DFT results

gallium arsenide (F-43m), ordered alloy formed by replacing 1 out of every 8 Ga atoms with Cd, Ga7CdAs8 (F-43m), uncharged cell, pure shear stress on (111) along [11-2], other stresses zero | DFT (r2SCAN) (remark: on a k-mesh that may miss the band edges) | calculated HOMO–LUMO gap under 38.5% shear strain (zero if the impurity introduces free carriers) 0.00 eV | calculated HOMO–LUMO gap under 42% shear strain (zero if the impurity introduces free carriers) 0.00 eV | calculated HOMO–LUMO gap under 45.5% shear strain (zero if the impurity introduces free carriers) 0.00 eV
CdTe (F-43m), in uniaxial strain normal to (100), lateral lattice held | DFT (r2SCAN) (remark: on a k-mesh that may miss the band edges; past the first instability in r2SCAN) | calculated band-gap energy at 27% tensile elongation 0.00 eV | calculated band-gap energy at 30% tensile elongation 0.00 eV | calculated band-gap energy at 33% tensile elongation 0.00 eV | calculated band-gap energy at 36% tensile elongation 0.00 eV | calculated band-gap energy at 39% tensile elongation 0.00 eV | calculated band-gap energy at 42% tensile elongation 0.00 eV